perovskite-type NaTaO₃, epitaxial (111) film, +2% in-plane biaxial strain, P21/c symmetry by LDA (remark: not checked against measurements) → ΔE_strain relative to the unstrained structure 32.4 meV per formula unit, mean biaxial stress (negative if compressive) 4.9 GPa
perovskite-type KNbO₃, epitaxial (110) film, +2% in-plane biaxial strain, P1 symmetry by GGA-PBEsol (remark: not checked against measurements; functionals give different space groups; one mode may be slightly unstable) → ΔE_strain relative to the unstrained structure 35.4 meV per formula unit, mean biaxial stress (negative if compressive) 4.3 GPa
Ruddlesden-Popper phase Sr₄Hf₃O₁₀, epitaxial (001) film, 0% in-plane biaxial strain, P21/c symmetry by GGA-PBEsol (remark: not checked against measurements; the Ruddlesden-Popper cell can't hold tilts that may lower it) → ΔE_strain relative to the unstrained structure 0.0 meV per formula unit, mean biaxial stress (negative if compressive) 0.0 GPa
Ruddlesden-Popper phase Ca₄Hf₃O₁₀, epitaxial (001) film, 0% in-plane biaxial strain, P21/c symmetry by LDA (remark: not checked against measurements; the Ruddlesden-Popper cell can't hold tilts that may lower it) → ΔE_strain relative to the unstrained structure 52.9 meV per formula unit, mean biaxial stress (negative if compressive) -0.2 GPa